Simulation summary

SCAN+rVV10 predicts that LaNbO4 [Cmc21] (remark: doubtful: it includes the strain energy of another functional's geometry) has a formation energy from the elements of -3.53 eV/atom.

r²SCAN+rVV10 predicts that MgPd2Ag6 [C2/m] (remark: doubtful: it includes the strain energy of another functional's geometry) has a formation energy from the elements of -0.16 eV/atom.

hybrid DFT (HSE06) gives SrCo2GeP [I4mm] (remark: doubtful: it includes the strain energy of another functional's geometry) a formation energy from the elements of -0.42 eV/atom.

SevenNet-l3i5 (machine-learned potential) gives In3AlGa2As3Sb3 [P31m] a formation energy from the elements of -0.22 eV/atom.

DFT-PBEsol predicts that Ga7BIn4P8As4 [Fmm2] has a formation energy from the elements of -0.24 eV/atom.

WC predicts that CsCl2 [C2/m] (remark: doubtful: it includes the strain energy of another functional's geometry) has a formation energy from the elements of -1.43 eV/atom.

SCAN+rVV10 predicts that Hf2NbTe2 [I4/mmm] (remark: doubtful: it includes the strain energy of another functional's geometry) has a formation energy from the elements of -0.63 eV/atom.

vdW-DF-C09 gives ZrTiN [C2/m] (remark: doubtful: it includes the strain energy of another functional's geometry) a formation energy from the elements of -1.55 eV/atom.

r²SCAN+rVV10 gives Zr4CoPt [I422] a formation energy from the elements of -0.49 eV/atom.

r²SCAN-L predicts that Ni6TiSiGe3 [P-6m2] (remark: doubtful: it includes the strain energy of another functional's geometry) has a formation energy from the elements of -0.37 eV/atom.

WC gives LaPd4Sn2 [I4/mcm] (remark: doubtful: it includes the strain energy of another functional's geometry) a formation energy from the elements of -0.73 eV/atom.

DFT (r2SCAN) gives PtGeS [Pca21] a formation energy from the elements of -0.69 eV/atom.

DFT-PBEsol gives V18CuNi2P3 [P3] a formation energy from the elements of -0.39 eV/atom.

DFT-PBEsol predicts that Ca2Pd3Ga [R-3m] has a formation energy from the elements of -0.79 eV/atom.

PET-OMAD-S+D3(BJ) (machine-learned potential) predicts that KMgSbCl6 [P312] has a formation energy from the elements of -1.57 eV/atom.

DFT (LDA) gives a nanosheet of Hf2SnSe5Te [Cm] (number of layers: 1) (remark: doubtful: it includes the strain energy of another functional's geometry) a formation energy from the elements of -0.84 eV/atom.

DFT (r2SCAN) predicts that BaCaIrZn6 [P3m1] has a formation energy from the elements of -0.21 eV/atom.

MACE-MPA-0 (machine-learned potential) gives Sc2Hf2Zr [R-3m] a formation energy from the elements of 0.06 eV/atom.

DFT-PBEsol predicts that K3TiCl6 [R-3] has a formation energy from the elements of -1.88 eV/atom.

DFT (LDA) predicts that Y6SiC2I6 [C2/m] has a formation energy from the elements of -1.37 eV/atom.

DFT-PBEsol gives Sc5PtNi4 [P4/mmm] a formation energy from the elements of -0.64 eV/atom.

DFT (r2SCAN) predicts that Sc5ZrP6 [C2/m] has a formation energy from the elements of -1.70 eV/atom.

GAM predicts that Ba3W2O9 [R-3c] (remark: doubtful: it includes the strain energy of another functional's geometry) has a formation energy from the elements of -2.28 eV/atom.

PET-OMat-S (machine-learned potential) predicts that HfNi8 [I4/mmm] has a formation energy from the elements of -0.19 eV/atom.